| Crystal | Space group | Case | Functional | Remark | Result |
|---|---|---|---|---|---|
| bare (10-10) surface of GaN | - | etch step *Ga + *NH2 + HBr(g) → *Ga-Br + NH3(g) (HBr turning NH2 into NH3; once the site has reacted with 2 HBr), 0.99 nm² cell | HSE06-D3(BJ)//r2SCAN+rVV10 | not checked against measurements | overall reaction energy (isolated reactants to isolated products) 0.22 eV |
| formation of Co(CH2CHCH)(CO)3* and H* from Co(CH2CHCH2)(CO)3* on the Co/Si-terminated CoSi(100) slab with CO preadsorbed at a surface density of 3.8 nm⁻² | - | 1.56 nm² cell | rev-vdW-DF2 | this method puts whole depositions too far uphill | reaction energy at infinite separation of the adsorbed species -0.13 eV |
| perovskite (SrZrO3)_8 cell with Y occupying 1 and Nb occupying 1 of the Zr positions | - | lowest arrangement found, stress-free, space group P-1, pseudocubic axes a ≤ b ≤ c | GGA-PBEsol | the same calculation in r2SCAN+rVV10 missed its lab check | soft-mode frequency ω_s in the a direction 66 1/cm; wavenumber of the soft transverse optical phonon polarised along b 78 1/cm; soft-mode wavenumber along c 146 1/cm; soft-mode dielectric strength normalised to the sum over all polar phonons (E ∥ a) 0.20; soft-mode share of the b-axis lattice permittivity 0.37; Δε_soft/ε_ion along c 0.16 |
| oxidative addition Pt(CH3)2(CO)2(g) + SiH2Cl2(g) → Pt(SiH2Cl)(CH3)2Cl(CO)2(g) | - | - | transition-state theory with Eckart tunneling on ωB97M-V//ωB97X-D3(BJ) | this method missed its lab check on rates; part of the path wasn't followed, so the barrier may be higher; may be far slower at low pressure | log10 of the reaction efficiency k/k_coll at 100 °C in the high-pressure limit -29.1; log10 of the reaction efficiency k/k_coll at 200 °C in the high-pressure limit -24.2; log10 of the reaction efficiency k/k_coll at 300 °C in the high-pressure limit -21.0; log10 of the reaction efficiency k/k_coll at 400 °C in the high-pressure limit -18.7 |
| polar o-Hf0.25Zr0.75O2 with 12.5% of the cations replaced by La and 3.12% of the O sites left vacant as compensation | - | stress-free, one quasi-random Zr21Hf7La4O62 cell, lowest unconstrained path found for polarization reversal in 32 formula units | r2SCAN+rVV10 | the polar phase is strongly distorted | volume per cation site at the transition state 35.07 Å^3; calculated E_g (at the transition state) 4.06 eV |
| hafnon (hafnium(IV) silicate) | - | Ni incorporated on the Hf sublattice (Ni_{Hf}), net spin 3 μB at charge +1 and 2 μB at charge 0 | DD-r2SCAN | such values missed their lab check | reorganisation energy λ for q = +1, starting at the q = 0 equilibrium geometry 0.98 eV; S_HR in charge state +1, from the geometry of charge state 0 20; effective phonon frequency ħΩ for charge state +1 in the +1/0 configuration coordinate diagram 41 meV; reorganisation energy λ for q = 0, starting at the q = +1 equilibrium geometry 1.03 eV; S_HR in charge state 0, from the geometry of charge state +1 21; effective phonon frequency ħΩ for charge state 0 in the +1/0 configuration coordinate diagram 41 meV |
| amorphous phase of In-Ga-Zn-O with 2:1:2 cation stoichiometry | - | Ga atom (bonded to 4 O; to 5 O without the defect; 3.55 Å from the defect) at an O vacancy (charge +2; the missing O was bonded to 2 In and 1 Zn; nearest metals In at 1.7 Å, In at 2.4 Å, Zn at 2.8 Å, Ga at 3.1 Å and Zn at 3.5 Å) | r²SCAN | such values missed their lab check; a learned potential made the glass | ⁷¹Ga NMR quadrupolar coupling parameter C_Q -16.7 MHz; electric-field-gradient (EFG) asymmetry η 0.70 |
| hexagonal hafnium diboride | P6/mmm | Si incorporated on the B sublattice (Si_{B}) | optB86b-vdW on r2SCAN geometries | not checked against measurements; may not be converged with the cell's size | heat of solution of silicon (references: bulk Si and bulk B) 2.74 eV |